DFT results

According to rev-vdW-DF2, the reaction CH3CH2OH* → CH3CHOH* + H* on Rh(111) precovered with 3.0 PF3 per nm² (1.01 nm² cell) (remark: this method missed its lab check on clean surfaces' barriers) has a barrier height from the adsorbed reactant to the transition state of 0.63 eV, a reverse reaction barrier with respect to separately adsorbed products of 0.80 eV and an E_TS(covered) − E_TS(clean), both relative to the gas phase of -0.17 eV. At the rev-vdW-DF2 level, the surface reaction HCOOH* → HCOO* + H* over Ru(0001) in the presence of 2.5 adsorbed acac groups per nm² (1.59 nm² cell, acac: acetylacetonate) (remark: this method missed its lab check on clean surfaces' barriers) shows a barrier height from the adsorbed reactant to the transition state of 0.36 eV and a reverse reaction barrier with respect to separately adsorbed products of 1.64 eV. According to rev-vdW-DF2, the reaction MoCp2Cl2* → Mo(cyclo[CCHCHCHCH])CpCl2* + H* on Mo(110) precovered with 6.8 Cl per nm² (simulation cell of 1.75 nm² in the surface plane) (remark: this method missed its lab check on clean surfaces' barriers; an adsorbed state may be short-lived) has a barrier height from the adsorbed reactant to the transition state of 0.72 eV. According to optB88-vdW//rev-vdW-DF2, loss of one H from AlH3(N(CH3)3)* to form AlH2(N(CH3)3)* and H* on Al-terminated NiAl(100) (remark: the same calculation in rev-vdW-DF2 missed its lab check) has a barrier height from the adsorbed reactant to the transition state of 0.53 eV and an apparent activation barrier, referenced to the gas-phase reactant of -2.23 eV. At the r2SCAN+rVV10//rev-vdW-DF2 level, the reaction SiH3N(CH3)2* → N(CH3)2* + SiH3* on Si-terminated IrSi(011) (axes b < a < c) precovered with 7.6 Cl per nm² (simulation cell of 1.57 nm² in the surface plane) (remark: the same calculation in rev-vdW-DF2 missed its lab check on clean surfaces' barriers; it may split as it lands; the layer rearranges into a higher form than its reference, and a lower one may exist) shows a barrier height from the adsorbed reactant to the transition state of 1.97 eV. At the RPBE//rev-vdW-DF2 level, Al(CH3)2Cl* → Al(CH3)2* + Cl* on Al-terminated RuAl(100) with 2.5 EtCp nm⁻² preadsorbed (simulation cell of 1.61 nm² in the surface plane) (remark: the saddle has no imaginary mode on a rigid slab; the layer rearranges into a higher form than its reference, and a lower one may exist; the search may have missed a lower arrangement of the layer; the reactant is unbound in this method, so this means little; the top lies below the separated reactants or products) shows a barrier height from the adsorbed reactant to the transition state of -0.14 eV. According to optB88-vdW//rev-vdW-DF2, Al–F bond cleavage in surface-bound Al(N(CH3)2)2F, giving adsorbed Al(N(CH3)2)2 and adsorbed F, on Al-terminated D023 ZrAl3(110) (remark: the same calculation in rev-vdW-DF2 missed its lab check) has a barrier height from the adsorbed reactant to the transition state of 0.58 eV and an apparent activation barrier, referenced to the gas-phase reactant of -2.53 eV. According to r2SCAN+rVV10//rev-vdW-DF2, SiH3Cl* → SiH3* + Cl* on Ni/Si-terminated NiSi(111) with 1.9 acac per nm² (1.54 nm² cell, acac: acetylacetonate) (remark: the same calculation in rev-vdW-DF2 missed its lab check on clean surfaces' barriers; getting through the layer probably has a higher barrier) has a barrier height from the adsorbed reactant to the transition state of 0.08 eV, a reverse reaction barrier with respect to separately adsorbed products of 1.36 eV and an apparent activation barrier, referenced to the gas-phase reactant of -0.42 eV. At the r2SCAN+rVV10//rev-vdW-DF2 level, the reaction IrCp(CO)2* → Ir(CO)2* + (Cp)* on Ir(111) precovered with 5.0 O per nm² (simulation cell of 1.61 nm² in the surface plane) (remark: the same calculation in rev-vdW-DF2 missed its lab check on clean surfaces' barriers; an adsorbate's ring lies on the surface, and has nearly left its metal; DFT didn't follow the whole path) shows a barrier height from the adsorbed reactant to the transition state of 0.45 eV. At the RPBE//rev-vdW-DF2 level, the reaction HI* → H* + I* on Al/Cu-terminated θ-CuAl2(101) (remark: the saddle is mainly another motion than the bond's breaking) shows a barrier height from the adsorbed reactant to the transition state of 0.03 eV and an apparent activation barrier, referenced to the gas-phase reactant of 0.10 eV. At the r2SCAN+rVV10//rev-vdW-DF2 level, SiH2I2* dissociation to SiH2I* + I* over Si-precovered, Si-terminated NbSi2(10-12) (13.7 adatoms/nm²) (simulation cell of 1.53 nm² in the surface plane) (remark: the same calculation in rev-vdW-DF2 missed its lab check on clean surfaces' barriers; the layer has a lower arrangement that the search missed) shows a barrier height from the adsorbed reactant to the transition state of 0.26 eV and an apparent activation barrier, referenced to the gas-phase reactant of -0.37 eV. According to RPBE//rev-vdW-DF2, the reaction CH* → C* + H* on Al/Cu-terminated η2-CuAl(001) (axes b < c < a) has a barrier height from the adsorbed reactant to the transition state of 1.97 eV. According to r2SCAN+rVV10//rev-vdW-DF2, H2* → 2 H* on Si-terminated NiSi2(111) at 9.5 Cl nm⁻² precoverage (simulation cell of 1.15 nm² in the surface plane) (remark: the same calculation in rev-vdW-DF2 missed its lab check on clean surfaces' barriers; the surface itself rearranges; DFT didn't follow the whole path) has a barrier height from the adsorbed reactant to the transition state of 0.94 eV, a reverse reaction barrier with respect to separately adsorbed products of 1.26 eV, an apparent activation barrier, referenced to the gas-phase reactant of 0.89 eV and an E_TS(covered) − E_TS(clean), both relative to the gas phase of 0.15 eV. According to optB88-vdW//rev-vdW-DF2, the reaction CH4* → CH3* + H* on Si-terminated C54-TiSi2(111) precovered with 10.3 CH3 per nm² (simulation cell of 1.36 nm² in the surface plane) (remark: the same calculation in rev-vdW-DF2 missed its lab check on clean surfaces' barriers; the surface itself rearranges; the layer rearranges into a lower form than its reference; the layer has a lower arrangement that the search missed; the barrier may be too high, as the path starts above the reactants' lowest state; counts from the reactant's rearranged layer; the top may be too high, as its layer is in a higher form than the reactant's; may include a further rebuilding of the surface) has a barrier height from the adsorbed reactant to the transition state of 3.09 eV. At the rev-vdW-DF2 level, SiFI2* scission to SiI2* + F* on Si-terminated ZrSi2 (021) (axis convention c < a < b) (remark: this method missed its lab check) shows a barrier height from the adsorbed reactant to the transition state of 0.74 eV. At the r2SCAN+rVV10//rev-vdW-DF2 level, the elementary step Hf(HF)NF2* → HfNF2* + HF* on HfN(100) with mixed Hf/N termination (remark: the same calculation in rev-vdW-DF2 missed its lab check; a reactant or product has no intact minimum) shows a barrier height from the adsorbed reactant to the transition state of 0.49 eV. At the r2SCAN+rVV10//rev-vdW-DF2 level, H loss from cyclo[CH2CH2CH2CH2CH2]* to the surface, giving cyclo[CH2CH2CH2CH2CH]* + H*, on Pt(111) (remark: the same calculation in rev-vdW-DF2 missed its lab check) shows a barrier height from the adsorbed reactant to the transition state of 0.56 eV and an apparent activation barrier, referenced to the gas-phase reactant of -0.25 eV. At the r2SCAN+rVV10//rev-vdW-DF2 level, the reaction TaF5* → TaF4* + F* on Si-terminated TaSi2(10-12) precovered with 15.7 Si per nm² (1.53 nm² cell) (remark: the same calculation in rev-vdW-DF2 missed its lab check on clean surfaces' barriers; the surface itself rearranges; the layer rearranges into a lower form than its reference; an adsorbed state may be short-lived; the layer has a lower arrangement that the search missed; the layer is metastable) shows a barrier height from the adsorbed reactant to the transition state of 0.12 eV. According to optB88-vdW//rev-vdW-DF2, the reaction TiBr4* → TiBr3* + Br* on Al-terminated γ-TiAl(110) precovered with 8.8 H per nm² (simulation cell of 1.37 nm² in the surface plane) (remark: the same calculation in rev-vdW-DF2 missed its lab check on clean surfaces' barriers) has a barrier height from the adsorbed reactant to the transition state of 0.32 eV, an apparent activation barrier, referenced to the gas-phase reactant of -2.26 eV and an E_TS(covered) − E_TS(clean), both relative to the gas phase of -0.20 eV. At the optB88-vdW//rev-vdW-DF2 level, the elementary step SiBrCl3* → SiBrCl2* + Cl* on the Si-terminated (210) surface of HfSi (cell with b < c < a) (remark: the same calculation in rev-vdW-DF2 missed its lab check) shows a barrier height from the adsorbed reactant to the transition state of 0.36 eV and an apparent activation barrier, referenced to the gas-phase reactant of -0.48 eV. At the RPBE//rev-vdW-DF2 level, the reaction SiH2I2* → SiHI2* + H* on Si-terminated CoSi2(111) precovered with 3.4 acac per nm² (1.49 nm² cell, acac: acetylacetonate) (remark: the surface itself rearranges; the layer rearranges into a lower form than its reference; the layer has a lower arrangement that the search missed; counts from the reactant's rearranged layer; the top may be too high, as its layer is in a higher form than the reactant's; the reactant is unbound in this method, so this means little) shows a barrier height from the adsorbed reactant to the transition state of 2.22 eV.